Simulation summary

crystal & symmetry & system & functional & remark & result \\
\hline
clean Ir(111) surface & - & surface Ir atom (bonded to 9 Ir, and to 2 C of the adsorbate; 0.2 Å above the adsorbate-free surface's top heavy atom) beside intact adsorbed (1,3-cyclohexadiene)(methylcyclopentadienyl)iridium, surface coverage 0.98 nm⁻² & RPBE ΔSCF on r2SCAN+rVV10 geometries & its lab check passed, but had no case like this; partly dissociated, with a bond stretched by over 18% & Ir 4f7/2 core-level binding energy relative to E$_F$ (calibrated against one experimental peak) 60.65 eV; ΔE$_B$(Ir 4f7/2) relative to the substrate line -0.15 eV \\
H at an interstitial site in low-density amorphous InGaZnO$_4$, ρ = 4.75 g cm⁻³ & - & S4 (168-atom structural model) & r2SCAN & a learned potential made the glass; the activation energy is too high, to judge by measurements & long-range diffusion barrier relative to the most stable site, q = +1 1.22 eV \\
α-cristobalite SiO$_2$(101) surface with 4.9 single silanol groups per nm² & - & band of the Ge-O stretch of O bonded to Ge and Hf (mixed with the Hf-O stretch of O bonded to Ge and Hf; one mode per cell) at the reacting site after the step Ge-O-H* + HfCl4 → Ge-O-HfCl3* + HCl (earlier: GeCl4 binds at O-H and loses Cl as HCl, then H2O replaces the grafted group's Cl with OH, releasing HCl (three times)), computational cell 1.6 nm² in area & rev-vdW-DF2 & not checked against measurements; the product may have lower forms & IR intensity per cell with the field normal to the surface 67 km/mol \\
wurtzite AlN & P63mc & Mo on Al's site, net spin 0 μB at charge +3 and 1 μB at charge +2 & HSE06 & such energies were too low in their lab check & E$_{em}$^vert (e⁻ capture, initial q = +3) 3.81 eV; vertical photoionisation energy for electron release from charge state +2 5.37 eV; vertical luminescence energy for valence-band hole capture, initial defect charge +2 0.23 eV; vertical optical transition energy for hole ionization at q = +3 1.78 eV \\
GaN & - & Sn atom occupying a Ga lattice site complexed with a Ga vacancy, charge +1, spin 3/2, about Cs symmetry, nucleus: Ga with 4 N at 1.93 to 1.95 Å, 1.93 Å from the atom with the most spin, mean of 2 alike, the higher in isotropic coupling's size of 2 such & DD-PBE0 on HSE06 geometries & the ground state is unsure & ⁶⁹Ga quadrupole coupling constant 9.34 MHz; N↑ − N↓ in the atom's Voronoi cell -0.004 electrons \\
clean (010)-oriented NiSi surface (Pnma convention, b shorter than a and c) & - & surface Ni atom (bonded to 6 Si, and to Hf of the adsorbate; 1.3 Å below the adsorbate-free surface's top heavy atom; one of 2 alike) beside reacted HfI4 (split into HfI2 (on Ni and Si), I (on Ni) and I (on Si)), surface coverage 0.89 nm⁻² & r2SCAN+rVV10 & the thin slab distorts; the surface is metastable, as it has a lower form; other products may be lower & smallest bond length d(Ni–Si) 2.33 Å; longest Ni-Si bond distance 2.49 Å; length of the Ni-Hf bond to the adsorbed species 3.06 Å \\
wurtzite-type ZnO with calcium substituted on 25% of the cation sites & - & (0001) film, 0% biaxial strain, one Zn$_{36}$Ca$_{12}$O$_{48}$ SQS, lowest-barrier unconstrained switching path found, 48 f.u. & HSE06 on r2SCAN+rVV10 geometries & not checked against measurements & polarisation switching barrier 38.0 meV per formula unit \\
first transition state in the aqueous cleavage of the Si-C bond of SiF3-CH2OH (a cluster model of a low-k film, as made or after a plasma) by HF & - & 3 further explicit waters, etchant at 1 mol/L, associative path; at this point: Si-F forms and 2 H transfers & ωB97M-V/SMD//B3LYP-D4 & - & Wiberg bond index of the Si–C bond to the leaving group 0.81; intrinsic atomic orbital (IAO) charge on the Si center 1.97 e; q$_{IAO}$(leaving C) -0.48 e; bond order (Wiberg) of the nascent Si–F bond 0.12 \\
tetragonal P42/nmc Hf$_{0.75}$Zr$_{0.25}$O$_2$ with Mg substituting 6.25% of the cation sites and charge-compensating vacancies on 3.12% of the O sites & - & cell and ions relaxed to zero stress, single Hf$_{23}$Zr$_7$Mg$_2$O$_{62}$ SQS cell & r2SCAN+rVV10 & not checked against measurements; the tetragonal cell is distorted, and is tetragonal only on average & ⟨ε$_∞$⟩ 4.68 \\
hydroxylated (111) surface of bixbyite-type In$_2$O$_3$, bearing 3.4 bridging OH groups per square nanometre & - & reaction O-InMe2* + OH → O-InMe(OH)* + Me (ligand's substitution by a radical; following O-H* + InMe3 → O-InMe2* + CH4; the grafted In is bonded to one O and one OH of the surface), slab model with a 1.78 nm² lateral cell & transition-state theory on r2SCAN+rVV10 & not checked against measurements; a barrierless path may exist; a lower path may exist; the surface has already gained unpaired spins & log k (base 10, s⁻¹) referenced to the adsorbed state, T = 100 °C 11.1; log k (base 10, s⁻¹) referenced to the adsorbed state, T = 200 °C 11.4; log k (base 10, s⁻¹) referenced to the adsorbed state, T = 300 °C 11.6; log k (base 10, s⁻¹) referenced to the adsorbed state, T = 400 °C 11.8 \\
clean Si(111)-2x2, adatom model & - & reaction PH2C(CH3)3(g) → PHC(CH3)3* + H* (dissociative adsorption; PHC(CH3)3 goes to the Si rest atom and H to the Si adatom) at an adatom and the nearest rest atom (bare Si and bare Si), slab model with a 1.54 nm² lateral cell & RPBE//r2SCAN+rVV10 & r2SCAN+rVV10 missed its lab check on barriers; the path was followed in a higher electronic state; the surface has already gained unpaired spins & E$_a$ (relative to the adsorbed state) 0.22 eV \\
baddeleyite-type HfO$_2$ & - & Ca atom occupying a Hf lattice site complexed with a S atom occupying an O lattice site, charge +4, at a 3-fold site of O, C1 symmetry, local vibrational mode: the highest of 3, mainly a stretch of O-S & PBEsol at r2SCAN's lattice & its lab check passed, but had no case like this; the structure may be metastable in r2SCAN & harmonic frequency 869 cm⁻¹ \\